Simulation summary

## Pt5Ag [P4/mmm], +1.6% biaxial strain in the (100) plane
MACE-MPA-0 (machine-learned potential) results
energy relative to the unstrained structure: 7.892 meV/atom
average in-plane normal stress (+ tensile, − compressive): 4.897 GPa

## CdI2-type TiTe<sub>2</sub>, biaxially strained by -3% in the (11-20) plane, cell otherwise fixed
HSE06+D3(BJ) results
DOS within ~0.2 eV of E<sub>F</sub>: 0.308 states/eV per atom
average Fermi velocity: 5.932 10⁵ m/s
energy relative to the unstrained structure: 17.19 meV/atom
average in-plane normal stress (+ tensile, − compressive): -4.252 GPa

## RuAg<sub>2</sub>O<sub>2</sub>F<sub>4</sub> [C2/m]
r2SCAN results
enthalpy of formation: -1.29 eV/atom

## Ir<sub>3</sub>Cu [I4/mmm]
MACE-MPA-0 (machine-learned potential) results
frequency of the lowest Γ-point optical mode (negative values denote imaginary frequencies): 105.9 cm⁻¹